{"compound": "ScInS3", "space_group": "Cmc21, #36", "system": "bands: r2scan, direction: fastest, kelvin: 300, field: 100, length: 50", "method": "Monte Carlo on r²SCAN's valleys", "drift velocity of electrons at 100 kV/cm [10⁷ cm/s]": 0.08, "mean energy of electrons at 100 kV/cm [eV]": 0.048, "mean velocity of electrons over their first 50 nm at 100 kV/cm [10⁷ cm/s]": 0.08, "electron mobility along the field by Monte Carlo [cm²/(V s)]": 9}
{"compound": "Ca2TaMoO6", "space_group": "P21/m, #11", "method": "derived from Berry phases for the Born charges (r²SCAN+U)", "largest principal Born charge of Mo [e]": 4.07}
{"compound": "B2 CsBr", "method": "r2SCAN", "volume [Å³ per atom]": 40.6}
{"compound": "Bi2ZnB2O7", "space_group": "Pba2, #32", "method": "HSE06", "calculated least direct gap [eV]": 3.97, "density [g/cm³]": 6.97, "energy above competing phases [meV/atom]": -8, "experimental value": "density 7.036 g/cm³ (orthorhombic, single crystal)"}
{"compound": "Ti3CN2", "space_group": "Immm, #71", "method": "r2SCAN", "net magnetic moment [μB per atom]": 0.00}
{"compound": "HgMn2Te4", "space_group": "Fd-3m, #227", "method": "r2SCAN", "shear modulus [GPa]": 11, "Young's modulus [GPa]": 30}
{"compound": "PdS", "space_group": "P42/mmc, #131", "system": "temperature: 300, mass of: S, mass: 43.1", "method": "Boltzmann equation in r²SCAN, with S's mass set to 43.1", "remark": "without scattering by electrons", "mean lattice thermal conductivity at 300 K by the Boltzmann equation in r2SCAN, with one element's mass changed [W/(m K)]": 37.58, "lattice thermal conductivity in its best direction at 300 K by the Boltzmann equation in r2SCAN, with one element's mass changed [W/(m K)]": 40.90, "lattice thermal conductivity in its worst direction at 300 K by the Boltzmann equation in r2SCAN, with one element's mass changed [W/(m K)]": 30.94, "ratio of the best direction's lattice thermal conductivity to the worst's at 300 K by the Boltzmann equation in r2SCAN, with one element's mass changed": 1.32, "mean lattice thermal conductivity with one isotope of each element at 300 K by the Boltzmann equation in r2SCAN, with one element's mass changed [W/(m K)]": 40.19, "lattice thermal conductivity along a at 300 K by the Boltzmann equation in r2SCAN, with one element's mass changed [W/(m K)]": 40.90}
{"compound": "Hf7N8 (212)", "space_group": "P-1, #2", "method": "r2SCAN", "surface energy [J/m²]": 1.57}
{"compound": "CuCdAlS3", "space_group": "Cm, #8", "method": "r2SCAN", "lattice thermal conductivity along a at 300 K by the Boltzmann equation in r2SCAN [W/(m K)]": 4.92, "lattice thermal conductivity along b at 300 K by the Boltzmann equation in r2SCAN [W/(m K)]": 6.88, "lattice thermal conductivity along c at 300 K by the Boltzmann equation in r2SCAN [W/(m K)]": 5.07, "free path beyond which half of the heat is carried at 300 K by the Boltzmann equation in r2SCAN [nm]": 167.1, "mean lattice thermal conductivity with one isotope of each element at 300 K by the Boltzmann equation in r2SCAN [W/(m K)]": 5.76, "share of the heat-carrying phonons' scattering that is by four-phonon collisions at 300 K by the Boltzmann equation in r2SCAN [%]": 17.9}
{"compound": "ScTiO (10-12)", "space_group": "P-3m1, #164", "method": "r2SCAN", "surface energy [J/m²]": 1.32}
{"compound": "Mo13O33", "space_group": "C2, #5", "method": "HSE06", "calculated band gap [eV]": 0.00}
{"compound": "Lu2Se", "space_group": "P63/mmc, #194", "method": "PBEsol", "bulk modulus [GPa]": 67}
{"compound": "Al2GeTe", "space_group": "I-42d, #122", "method": "Boltzmann equation in r²SCAN", "share of the lattice thermal conductivity that is tunnelling between modes at 300 K by the Boltzmann equation in r2SCAN [%]": 0.69, "ratio of the best direction's lattice thermal conductivity to the worst's at 300 K by the Boltzmann equation in r2SCAN": 1.07, "lattice thermal conductivity in its worst direction at 300 K by the Boltzmann equation in r2SCAN [W/(m K)]": 21.44, "mean width of the phonons, as a share of their frequency, at 300 K by the Boltzmann equation in r2SCAN [%]": 0.72, "mean lattice thermal conductivity at 300 K by the Boltzmann equation in r2SCAN [W/(m K)]": 22.42}
{"compound": "Y2ZrO5", "space_group": "Cmc21, #36", "method": "HSE06", "lattice thermal conductivity in its best direction at 300 K by the Boltzmann equation in HSE06 [W/(m K)]": 10.62, "rise in the lattice thermal conductivity in HSE06 at 300 K with one isotope of each element [%]": 0.26}
{"compound": "rhombohedral LaAlO3", "space_group": "R-3c, #167", "method": "HSE06", "remark": "without LO-TO splitting", "highest zone-center phonon frequency [cm⁻¹]": 771}
{"compound": "BaPo", "space_group": "Fm-3m", "method": "r²SCAN with the gap of HSE06, with independent particles", "film's extinction coefficient k at 365 nm": 0.86, "film's refractive index n at 365 nm": 3.09}